Simulation summary

Compound; Symmetry; System; Theory; Remark; Electron affinity [eV]; expt.
hexagonal FMgNZn; P-6m2, hexagonal; (11-20)-oriented surface, 5.3 Å film; PBEsol; -; 3.2; -
GeBiSbTe4; R3m; sheet, 1 layer; HSE06; doubtful; 4.8; -
tetragonal HLaS; P4/nmm, tetragonal; (100)-oriented surface, 8.1 Å film; r2SCAN+SOC; -; 2.7; -
wurtzite boron nitride; -; (11-20)-oriented surface, 10.2 Å film; PBE; -; 2.7; BN (cubic, F-43m): electron affinity = -0.3 eV